First-principles data

- Zn2Ni3Si [R-3m]: r2SCAN meta-GGA formation enthalpy -0.29 eV per atom
- InGa₃As₄ [Pmm2], +0.5% isotropic strain within the (010) plane: HSE06 hybrid DFT atomic volume 24.4 Å3/atom
- TiRu₂IrAl₂ [Cmmm]: optPBE-vdW lowest optical phonon frequency at Γ (imaginary shown as negative) 111.9 cm⁻¹
- Ga₂AlBN₄ [P-42m], +0.75% isotropic strain within the (001) plane: r2SCAN meta-GGA atomic volume 9.7 Å3/atom
- 1T-NbTe₂, at 0.5 GPa: r2SCAN+D3(BJ) lowest optical phonon frequency at Γ (imaginary shown as negative) 113.3 cm⁻¹
- W₅Nb₃ [P-4m2]: DFT (PBEsol) atomic volume 16.7 Å3/atom
- Ag₃SbSe₃ [R3c]: DFT (PBEsol) formation enthalpy -0.09 eV per atom
- Sr2IrZnC [P4/mmm]: r2SCAN+SOC electronic density of states near the Fermi level (within about 0.2 eV) 0.466 states/eV per atom
- ZrRhPdAu [Pmmm]: PET-OMat-S (machine-learned potential) lowest optical phonon frequency at Γ (imaginary shown as negative) 114.3 cm⁻¹
- Sc₂SeTe [P6₃/mmc]: r2SCAN meta-GGA volumetric mass density 5.322 g/cm³, mean nearest-neighbor separation 2.820 Å, lattice constant a 3.962 Å, c-axis length 13.61 Å, average nearest-neighbor distance at the 6-coordinate Te site 2.917 Å
- Al₂C [P-3m1]: r2SCAN meta-GGA formation enthalpy -0.09 eV per atom
- LiAg3TiSe3S [R3m]: PBEsol+U atomic volume 24.1 Å3/atom
- AgNi4Sn [F-43m], on the lattice of AgCu4Sn: HSE06 hybrid DFT lowest optical phonon frequency at Γ (imaginary shown as negative) 73.21 cm⁻¹
- Ga₃Bi₃Te₄Se₂ [P-1]: DFT (PBEsol) G_Hill 27.43 GPa, E_VRH 66.92 GPa, maximum phonon frequency at Γ (simulation cell) 125.5 cm⁻¹, energy relative to the composition-weighted average of GaBiTe₂ and GaBiSe₂ in their R-3m forms 12.58 meV per atom, ν (Hill average) 0.220, longitudinal wave speed c_L in a polycrystal 3.210 km/s
- Y₅ScSe₃S₃ [Cm]: PET-OMat-S (machine-learned potential) atomic volume 22.2 Å3/atom
- ZrInSeS [R3m]: BEEF-vdW formation enthalpy -1.09 eV per atom
- Ag₅Au [Pmmm]: HSE06 hybrid DFT atomic volume 17.6 Å3/atom
- SrCa₅P₃At₃ [Cm], at 6 GPa: r2SCAN meta-GGA distance from P to its farthest first-shell neighbor 2.899 Å, ΔV/V -12.46 %
- RbLiNa₂SeS [Imm2]: DFT (PBEsol) lowest optical phonon frequency at Γ (imaginary shown as negative) -123.4 cm⁻¹, direction-averaged optical dielectric constant 4.112, long-wavelength index of refraction (isotropic average) 2.028
- Sr6Al4As5P3 [P1]: r2SCAN meta-GGA direction-averaged optical dielectric constant 7.706, long-wavelength index of refraction (isotropic average) 2.776
- Mo2W2Se7S [Cm], -1.5% uniaxial strain along [001], other dimensions held: DD-RSH-CAM+SOC calculated minimum direct energy gap 1.217 eV
- GaAsO₄ [Cmmm]: DFT (PBEsol) (remark: doubtful) static dielectric constant κ 16.5
- Ti₂NbCN₂ [Imm2]: PET-OMAD-S (machine-learned potential) atomic volume 9.9 Å3/atom
- Cd2SnTe2Se2 [P2], at 6 GPa: B1WC calculated band gap 0.92 eV